Computed values

r²SCAN predicts that tetragonal Pb₂Sc₄N (I4/mmm) has a NN Sc–N separation of 2.20 Å and a NN Sc–Pb separation of 3.04 Å.

r²SCAN gives Ti2Pt2Cu2InAl (P-4m2) a NN Pt–Al separation of 2.62 Å, a NN Ti–Cu separation of 2.62 Å, a NN Ti–Pt separation of 2.62 Å and a NN Cu–In separation of 2.77 Å.